formula, space group, theory, remark, highest Γ-point phonon frequency [1/cm]
ordered Sn₀.₅Ge₀.₅, "F4̄3m, #216", DFT-PBE, without LO-TO splitting, 218
ordered Sn₀.₅Si₀.₅O₂, "P2, #3", SevenNet-0+D3(BJ) (machine-learned potential), without LO-TO splitting, 1035